When CdZnTe2 (space group P-4m2) (-1.6% uniaxial strain along [001]) is calculated with HSE06@PBE, the calculated smallest valence-to-conduction band gap at the same k-point is 1.492 eV.
When AuCu5Sn6 (space group C2/m) (-3% biaxial strain in the (010) plane) is calculated with PBE, the cell volume per atom is 19.5 A^3/atom.
When an ultrathin sheet of Sb₂Te₃ (ε = +1.6% along the shortest lattice translation, zero transverse strain) is calculated with LDA, the minimum optical phonon frequency ω_min at the Γ point (imaginary modes negative) is 50.05 1/cm.
When Mg2SnSiO6 (space group R3) (+3% biaxial strain in the (0001) plane, other dimensions held) is calculated with PBE, the elastic strain energy is 24.02 meV per atom and the mean in-plane stress (negative in compression) is 12.07 GPa.